Computed values

crystal; space group; case; method; result
rhombohedral Ti3WC4 (01-18) surface; No. 166; -; the study of adsorption in BEEF-vdW (on RPBE's structures); "BEEF-vdW ensemble uncertainty in the H adsorption energy 0.12 eV; BEEF-vdW ensemble standard deviation of the OH adsorption energy 0.33 eV; BEEF-vdW ensemble uncertainty in the adsorption energy difference between H and OH 0.40 eV"
hexagonal ZrNi3Ga2 (0001) surface; No. 194; -; the study of adsorption in BEEF-vdW (on RPBE's structures); "BEEF-vdW ensemble uncertainty in the H adsorption energy 0.08 eV; BEEF-vdW ensemble uncertainty in the S adsorption energy 0.19 eV; spread of the difference between the H* and S* binding energies across the BEEF-vdW ensemble 0.16 eV"
orthorhombic Pr4Al3Si (001) surface; No. 25; -; the study of adsorption in BEEF-vdW (on RPBE's structures); "BEEF-vdW ensemble uncertainty in the H adsorption energy 0.13 eV; BEEF-vdW ensemble uncertainty in the S adsorption energy 0.20 eV; spread of the difference between the H* and S* binding energies across the BEEF-vdW ensemble 0.13 eV"
Heusler Co2TiSn (110) surface; No. 225; -; the study of adsorption in BEEF-vdW (on RPBE's structures); "BEEF-vdW ensemble uncertainty in the H adsorption energy 0.06 eV; BEEF-vdW ensemble standard deviation of the CH3 adsorption energy 0.13 eV; BEEF-vdW ensemble uncertainty in the adsorption energy difference between H and CH3 0.08 eV"
Ca3LaPd4; Amm2; (001) surface, slab: large; the study of adsorption in BEEF-vdW (on RPBE's structures); "BEEF-vdW ensemble uncertainty in the H adsorption energy 0.08 eV; BEEF-vdW ensemble uncertainty in the S adsorption energy 0.16 eV; spread of the difference between the H* and S* binding energies across the BEEF-vdW ensemble 0.19 eV"
orthorhombic PrMgRh (210) surface; No. 62; -; the study of adsorption in BEEF-vdW (on RPBE's structures); "BEEF-vdW ensemble uncertainty in the H adsorption energy 0.06 eV; BEEF-vdW ensemble standard deviation of the CO adsorption energy 0.21 eV; BEEF-vdW ensemble uncertainty in the adsorption energy difference between H and CO 0.19 eV"
monoclinic HfTa5C5 (131) surface; No. 8; slab: large; the study of adsorption in BEEF-vdW (on RPBE's structures); BEEF-vdW ensemble uncertainty in the H adsorption energy 0.09 eV
orthorhombic HoPd2Si (101) surface; No. 62; -; the study of adsorption in BEEF-vdW (on RPBE's structures); "BEEF-vdW ensemble uncertainty in the H adsorption energy 0.10 eV; BEEF-vdW ensemble uncertainty in the O adsorption energy 0.29 eV; spread of the difference between the H* and O* binding energies across the BEEF-vdW ensemble 0.21 eV"
Li3Pd5; Cmmm; (221) surface; the study of adsorption in BEEF-vdW (on RPBE's structures); "BEEF-vdW ensemble uncertainty in the H adsorption energy 0.11 eV; BEEF-vdW ensemble uncertainty in the S adsorption energy 0.20 eV; spread of the difference between the H* and S* binding energies across the BEEF-vdW ensemble 0.15 eV"
cubic titanium carbide (100) surface; -; -; the study of adsorption in BEEF-vdW (on RPBE's structures); BEEF-vdW ensemble uncertainty in the H adsorption energy 0.11 eV
NbTe4; P4/mcc; (100) surface; the study of adsorption in BEEF-vdW (on RPBE's structures); "BEEF-vdW ensemble uncertainty in the H adsorption energy 0.09 eV; BEEF-vdW ensemble uncertainty in the S adsorption energy 0.09 eV; spread of the difference between the H* and S* binding energies across the BEEF-vdW ensemble 0.09 eV"
VZnAl2; I4/mmm; (112) surface, slab: large; the study of adsorption in BEEF-vdW (on RPBE's structures); "BEEF-vdW ensemble uncertainty in the H adsorption energy 0.11 eV; BEEF-vdW ensemble standard deviation of the OH adsorption energy 0.27 eV; BEEF-vdW ensemble uncertainty in the adsorption energy difference between H and OH 0.21 eV"
orthorhombic La2Al3Si (111) surface; No. 25; -; the study of adsorption in BEEF-vdW (on RPBE's structures); "BEEF-vdW ensemble uncertainty in the H adsorption energy 0.12 eV; BEEF-vdW ensemble uncertainty in the S adsorption energy 0.23 eV; spread of the difference between the H* and S* binding energies across the BEEF-vdW ensemble 0.16 eV"
orthorhombic Mn2CoSn (112) surface; No. 44; -; the study of adsorption in BEEF-vdW (on RPBE's structures); "BEEF-vdW ensemble uncertainty in the H adsorption energy 0.06 eV; BEEF-vdW ensemble uncertainty in the N adsorption energy 0.30 eV; spread of the difference between the H* and N* binding energies across the BEEF-vdW ensemble 0.27 eV"
W2N; P63/mmc; (0001) surface; the study of adsorption in BEEF-vdW (on RPBE's structures); BEEF-vdW ensemble uncertainty in the H adsorption energy 0.09 eV
orthorhombic Co2Ir (001) surface; No. 63; slab: large; the study of adsorption in BEEF-vdW (on RPBE's structures); BEEF-vdW ensemble uncertainty in the H adsorption energy 0.08 eV